Computed values

Task: estimate the DFT-r2SCAN result for LaRh5Ge2 (Immm).
Answer: ε2^inter(0.5 eV) 72, ε2^inter(0.75 eV) 58, ε2^inter(1 eV) 48, ε2^inter(1.25 eV) 35, ε2^inter(1.5 eV) 29 and ε2^inter(2 eV) 22

Task: estimate the DFT-r2SCAN result for Ce2ONSe (No. 156).
Answer: ε2^inter(3 eV) 7.0 and ε2^inter(5 eV) 4.5

Q: What does DFT-r2SCAN give for Zn2Cu3Si (No. 194)?
A: The ε2^inter(3 eV) is 14 and the ε2^inter(5 eV) is 6.2.

Task: estimate the DFT-r2SCAN result for GaInMg4 (No. 12).
Answer: ε2^inter(0.5 eV) 84, ε2^inter(0.75 eV) 52, ε2^inter(1 eV) 58, ε2^inter(1.25 eV) 40, ε2^inter(1.5 eV) 32 and ε2^inter(2 eV) 27

Q: What does DFT-r2SCAN give for RhV6Ge (No. 200)?
A: The ε2^inter(0.5 eV) is 101, the ε2^inter(0.75 eV) is 52, the ε2^inter(1 eV) is 65, the ε2^inter(1.25 eV) is 68, the ε2^inter(1.5 eV) is 54 and the ε2^inter(2 eV) is 34.

Q: What does DFT-r2SCAN give for Sn2PdSr (No. 166)?
A: The ε2^inter(3 eV) is 10 and the ε2^inter(5 eV) is 5.6.

Q: What does DFT-r2SCAN give for AlCu3Te4 (No. 215)?
A: The ε2^inter(0.5 eV) is 50, the ε2^inter(0.75 eV) is 14, the ε2^inter(1 eV) is 5.4, the ε2^inter(1.25 eV) is 2.7, the ε2^inter(1.5 eV) is 1.8 and the ε2^inter(2 eV) is 0.70.

Q: What does DFT-r2SCAN give for Al3Au8Cu2 (No. 65)?
A: The ε2^inter(3 eV) is 5.9 and the ε2^inter(5 eV) is 4.2.

Q: What does DFT-r2SCAN give for YNi2Si2 (I4/mmm)?
A: The ε2^inter(0.5 eV) is 51, the ε2^inter(0.75 eV) is 41, the ε2^inter(1 eV) is 23, the ε2^inter(1.25 eV) is 15, the ε2^inter(1.5 eV) is 13 and the ε2^inter(2 eV) is 9.3.

Q: What does DFT-r2SCAN give for Pd3Ti3GeSi2 (No. 189)?
A: The ε2^inter(3 eV) is 12 and the ε2^inter(5 eV) is 8.9.

Q: What does DFT-r2SCAN give for Ga2ZnCoCa (No. 123)?
A: The ε2^inter(0.5 eV) is 11, the ε2^inter(0.75 eV) is 9.0, the ε2^inter(1 eV) is 8.7, the ε2^inter(1.25 eV) is 13, the ε2^inter(1.5 eV) is 12 and the ε2^inter(2 eV) is 17.

Q: What does DFT-r2SCAN give for BiIn5Ca2 (No. 55)?
A: The ε2^inter(3 eV) is 6.2 and the ε2^inter(5 eV) is 4.4.

Q: What does DFT-r2SCAN give for In3Mg8 (No. 12)?
A: The ε2^inter(0.5 eV) is 124, the ε2^inter(0.75 eV) is 75, the ε2^inter(1 eV) is 56, the ε2^inter(1.25 eV) is 41, the ε2^inter(1.5 eV) is 39 and the ε2^inter(2 eV) is 17.

Task: estimate the DFT-r2SCAN result for Re4PrSi2 (No. 65).
Answer: ε2^inter(3 eV) 19 and ε2^inter(5 eV) 15

Q: What does DFT-r2SCAN give for Al4LaSr (No. 216)?
A: The ε2^inter(3 eV) is 13 and the ε2^inter(5 eV) is 7.2.

Q: What does DFT-r2SCAN give for SnNb4GeB2 (No. 187)?
A: The ε2^inter(0.5 eV) is 73, the ε2^inter(0.75 eV) is 34, the ε2^inter(1 eV) is 27, the ε2^inter(1.25 eV) is 20, the ε2^inter(1.5 eV) is 19 and the ε2^inter(2 eV) is 15.

Task: estimate the DFT-r2SCAN result for SnAg4Sb (No. 99).
Answer: ε2^inter(0.5 eV) 60, ε2^inter(0.75 eV) 44, ε2^inter(1 eV) 38, ε2^inter(1.25 eV) 32, ε2^inter(1.5 eV) 21 and ε2^inter(2 eV) 17

Q: What does DFT-r2SCAN give for InPd14Te (No. 123)?
A: The ε2^inter(0.5 eV) is 132, the ε2^inter(0.75 eV) is 68, the ε2^inter(1 eV) is 43, the ε2^inter(1.25 eV) is 37, the ε2^inter(1.5 eV) is 28 and the ε2^inter(2 eV) is 18.

Task: estimate the DFT-r2SCAN result for Ca2Ru3Ir2B4 (Fmmm).
Answer: ε2^inter(3 eV) 11 and ε2^inter(5 eV) 7.4

Q: What does DFT-r2SCAN give for GaAu3Pd4 (No. 139)?
A: The ε2^inter(3 eV) is 10 and the ε2^inter(5 eV) is 5.5.

Q: What does DFT-r2SCAN give for GaCu6Ge (No. 25)?
A: The ε2^inter(3 eV) is 13 and the ε2^inter(5 eV) is 7.8.

Q: What does DFT-r2SCAN give for Ga3Pt4ZrCa2 (No. 115)?
A: The ε2^inter(0.5 eV) is 72, the ε2^inter(0.75 eV) is 61, the ε2^inter(1 eV) is 32, the ε2^inter(1.25 eV) is 26, the ε2^inter(1.5 eV) is 29 and the ε2^inter(2 eV) is 16.

Q: What does DFT-r2SCAN give for BaAlSi (P63/mmc)?
A: The ε2^inter(3 eV) is 13 and the ε2^inter(5 eV) is 8.0.

Task: estimate the DFT-r2SCAN result for Ga2Ag6Ba (No. 123).
Answer: ε2^inter(3 eV) 5.5 and ε2^inter(5 eV) 4.0

Q: What does DFT-r2SCAN give for Nb4InGeC2 (P-6m2)?
A: The ε2^inter(3 eV) is 17 and the ε2^inter(5 eV) is 13.

Q: What does DFT-r2SCAN give for ZnAgCaGe2 (No. 119)?
A: The ε2^inter(3 eV) is 16 and the ε2^inter(5 eV) is 7.1.

Q: What does DFT-r2SCAN give for Ag5TeO6 (C2/m)?
A: The ε2^inter(3 eV) is 2.5 and the ε2^inter(5 eV) is 3.0.

Task: estimate the DFT-r2SCAN result for NbTa3 (No. 123).
Answer: ε2^inter(3 eV) 17 and ε2^inter(5 eV) 17

Q: What does DFT-r2SCAN give for CaGa2Bi (P4/mmm)?
A: The ε2^inter(3 eV) is 8.5 and the ε2^inter(5 eV) is 5.2.

Q: What does DFT-r2SCAN give for PtIr7Rh2 (No. 2)?
A: The ε2^inter(3 eV) is 17 and the ε2^inter(5 eV) is 4.8.

Task: estimate the DFT-r2SCAN result for AlGa2Ti4Ge5 (No. 119).
Answer: ε2^inter(3 eV) 19 and ε2^inter(5 eV) 16

Task: estimate the DFT-r2SCAN result for Ba2AgAu3Zn4 (P-4m2).
Answer: ε2^inter(3 eV) 7.0 and ε2^inter(5 eV) 5.5